H interstitial near the nitrided SiO2/4H-SiC interface on the polar (0001) and (000-1) faces, 1.2 Å into the amorphous SiO2 from interface 2, the C face, (000-1), of 4H-SiC against nitrided SiO2, bonded to 1 N at charge +1, bonded to 1 O at charge -1 | HSE (remark: one site in one model; a metastable level; the H stays a proton, with its electrons on the stack's own atoms; its depth differs with its charge; this method missed its lab check) | (+1/0) charge transition level above the VBM of 4H-SiC: 2.40 eV | ε(+1/0) relative to the conduction band minimum of 4H-SiC, measured downward: 0.73 eV | (+1/0) charge transition level above the VBM of amorphous SiO2: 4.68 eV | CTL (+1/0) depth below the a-SiO2 CBM: 2.79 eV